Ag2MgGeSe4 [I-4]; r2SCAN+rVV10; √⟨u_c²⟩ of Se at 298 K: 0.157 Å; root mean square atomic displacement (Se, ⊥ c, 298 K): 0.140 Å
ordered Mg0.5Hg0.5Se [Pmn21]; r2SCAN+rVV10; rms displacement of Mg along the a axis at 298 K: 0.133 Å; r.m.s. amplitude of vibration of magnesium parallel to the b axis at 298 K: 0.139 Å; √⟨u_c²⟩ of Mg at 298 K: 0.137 Å; rms displacement of Hg along the a axis at 298 K: 0.202 Å; r.m.s. amplitude of vibration of mercury parallel to the b axis at 298 K: 0.192 Å; √⟨u_c²⟩ of Hg at 298 K: 0.202 Å
Bi2ZnCoO6 [R3]; r2SCAN+U; √⟨u_c²⟩ of Bi at 298 K: 0.075 Å; root mean square atomic displacement (Bi, ⊥ c, 298 K): 0.075 Å; √⟨u_c²⟩ of Zn at 298 K: 0.086 Å; root mean square atomic displacement (Zn, ⊥ c, 298 K): 0.079 Å; √⟨u_c²⟩ of Co at 298 K: 0.066 Å; root mean square atomic displacement (Co, ⊥ c, 298 K): 0.060 Å
BaAg2SiSeS3 [P1]; r2SCAN; rms displacement of Si along the a axis at 298 K: 0.097 Å; r.m.s. amplitude of vibration of silicon parallel to the b axis at 298 K: 0.098 Å; √⟨u_c²⟩ of Si at 298 K: 0.098 Å; rms displacement of Se along the a axis at 298 K: 0.123 Å; r.m.s. amplitude of vibration of selenium parallel to the b axis at 298 K: 0.112 Å; √⟨u_c²⟩ of Se at 298 K: 0.113 Å
PbBi6Te10 [R-3m]; r2SCAN+rVV10; √⟨u_c²⟩ of Pb at 298 K: 0.128 Å; root mean square atomic displacement (Pb, ⊥ c, 298 K): 0.114 Å; √⟨u_c²⟩ of Bi at 298 K: 0.132 Å; root mean square atomic displacement (Bi, ⊥ c, 298 K): 0.109 Å; √⟨u_c²⟩ of Te at 298 K: 0.113 Å; root mean square atomic displacement (Te, ⊥ c, 298 K): 0.103 Å
CdSnSbAs [Cc]; r2SCAN+rVV10; rms displacement of Cd along the a axis at 298 K: 0.143 Å; r.m.s. amplitude of vibration of cadmium parallel to the b axis at 298 K: 0.143 Å; √⟨u_c²⟩ of Cd at 298 K: 0.145 Å; rms displacement of Sn along the a axis at 298 K: 0.116 Å; r.m.s. amplitude of vibration of tin parallel to the b axis at 298 K: 0.116 Å; √⟨u_c²⟩ of Sn at 298 K: 0.111 Å
BaAg2ZrS4 [I222]; r2SCAN+rVV10; rms displacement of Zr along the a axis at 298 K: 0.114 Å; r.m.s. amplitude of vibration of zirconium parallel to the b axis at 298 K: 0.118 Å; √⟨u_c²⟩ of Zr at 298 K: 0.116 Å; rms displacement of S along the a axis at 298 K: 0.123 Å; r.m.s. amplitude of vibration of sulfur parallel to the b axis at 298 K: 0.124 Å; √⟨u_c²⟩ of S at 298 K: 0.140 Å
Ti(PO4)F [C2/c]; r2SCAN; rms displacement of Ti along the a axis at 298 K: 0.066 Å; r.m.s. amplitude of vibration of titanium parallel to the b axis at 298 K: 0.080 Å; √⟨u_c²⟩ of Ti at 298 K: 0.066 Å; rms displacement of P along the a axis at 298 K: 0.064 Å; r.m.s. amplitude of vibration of phosphorus parallel to the b axis at 298 K: 0.068 Å; √⟨u_c²⟩ of P at 298 K: 0.065 Å